Computed values

According to r²SCAN, an O atom (bonded to 3 In and 1 Zn; 3.31 Å from the defect) at an O vacancy (charge 0; the missing O was bonded to 4 In; nearest metals In at 2.2 Å, In at 2.2 Å, In at 2.4 Å, In at 2.4 Å and In at 3.1 Å) in non-crystalline In–Ga–Zn oxide with [In]:[Ga]:[Zn] = 4:2:3 (remark: not checked against measurements; a learned potential made the glass; with the core hole its sign may differ) has an O 1s binding energy shift in the initial-state approximation, relative to the O mean in the pristine film of 0.34 eV and an initial-state oxygen 1s core-electron binding energy minus that of the same atom without the defect of 0.19 eV. At the r2SCAN on r2SCAN+rVV10 geometries level, a surface N atom (bonded to 3 Si; 2.8 Å below the surface's top heavy atom; one of 12 alike) of β-Si3N4(0001) termination carrying 6.0 OH + 6.0 NH per nm² (remark: the surface is metastable, as it has a lower form) shows a net Bader charge of the nitrogen atom in the ground state of -2.32 e, a Bader charge on N in the core-hole state, including the charge of the hole of -1.72 e and an initial-state N 1s CLS range over like atoms (max − min) of 0.10 eV. According to HISS, interstitial O near the interface of SiO2 on Si(001) under 1.5% biaxial compression (8.1 Å into the Si from interface 1, bonded to 2 Si at charge 0, Fermi level at the VBM of Si, against O2 molecules) (remark: one site in one model; not converged with the cell's size; not checked against measurements) has an E_form(q = 0) of -2.94 eV. According to transition-state theory on r2SCAN+rVV10 with PBEsol's prefactor, one adsorbed Pd atom at an A-type step (square, {100}-like step face) on Pd(111) (remark: this method missed its lab check on barriers; the slab's magnetism may be an artefact; only a scale, as the barrier is under 3 kT) has an intralayer hop rate per path on the terrace, 250 °C of 1e+11 s⁻¹ and an intralayer hop rate per path on the terrace, 400 °C of 2e+11 s⁻¹. At the r2SCAN-D4//PBE0-D3(BJ) level, the gas-phase reaction NiMe2(cod) → NiMe2 + cod (cod: 1,5-cyclooctadiene) (remark: not checked against measurements; a ground state's spin is unsure) shows a DH_298 (bond dissociation enthalpy) of 212.5 kJ mol⁻¹. According to DD-RSH-CAM, Sn replacing Dy in bixbyite dysprosium oxide (on the 8a site with 6 O neighbours at a mean 2.28 Å) has a nearest-neighbour Sn–O distance, charge state +1 of 2.08 Å, a tin displacement from the lattice site in the +1 charge state of 0.00 Å, a nearest-neighbour Sn–O distance, charge state -1 of 2.40 Å and a tin displacement from the lattice site in the -1 charge state of 0.03 Å. According to r2SCAN+rVV10, an m-ZrO2 (001) slab in vacuum (P21/c, 4 cation layers) (adsorbate-free) (remark: not checked against measurements) has an interlayer spacing between cation layers 1 and 2 (numbered from the surface, averaged over both faces) of 2.667 Å and an interlayer spacing between cation layers 2 and 3 (numbered from the surface, averaged over both faces) of 2.669 Å. At the r2SCAN on HSE06 geometries level, a nearest-neighbor N_C–V_Si pair in 4H-SiC (P63mc) (4H polytype, charge 0, spin 3/2, on the hexagonal site of C and the quasi-cubic site of Si, about Cs symmetry, nucleus: Si with 4 C at 1.85 to 1.89 Å, 1.85 Å from the atom with the most spin, mean of 4 alike) (remark: a state with opposed spins is lower; not HSE06's ground state; the isotropic part lacks core polarization) shows an isotropic hyperfine constant a(²⁹Si) of 11.0 MHz and an axial component b of the ²⁹Si hyperfine tensor (A∥ = a + 2b) of 0.26 MHz. According to DD-RSH-CAM, the Al_i defect in zircon-type HfSiO4 (remark: a lower state may be missing; the guest may have taken a host atom's site; the carriers may be the host's own; a charge may not be stable; this method missed its lab check) has a lowest stable charge state of -3 e. At the r2SCAN with semicore states level, an O atom (bonded to 2 In and 1 Ga at 1.88 to 2.13 Å) in InGaZnO4 in a low-density amorphous state at 5.53 g/cm³ (no defects, quench #4) (remark: such values missed their lab check; a learned potential made the glass) shows an electric quadrupole coupling constant C_Q of the O-17 nucleus of 4.65 MHz. According to RPBE ΔSCF on r2SCAN+rVV10 geometries, a Cl atom (bonded to Ta) of intact adsorbed TaCl5 on adsorbate-free Ir(111) (adsorbed at a surface density of 0.98 × 10¹⁴ per cm²) (remark: not checked against measurements; a charge-transfer final state, so the main line may lie higher) has a Cl 2p3/2 XPS chemical shift from Cl in the 2.27 Å Cl–Ta bond of gas-phase TaCl5 (work function of the adsorbate-free surface added) of -2.78 eV. According to LAK + Landauer transport, sulfur at a Σ3 (112)[1-10] symmetrical tilt grain boundary in face-centered cubic copper (substitutional (Cu replaced), solute loading 3.19 atoms per nm²) (remark: the same calculation in r2SCAN missed its lab check on pure metals' clean boundaries; the solute changed the boundary's structure; may not be converged) has an increase in resistance-area product over the clean boundary of 0.459 fΩ m², an area-specific resistance of 0.569 fΩ m², a mean electron reflectivity of 39.0 % and a conductance per area from the Landauer formula of 0.6857 ×10¹⁵ S/m².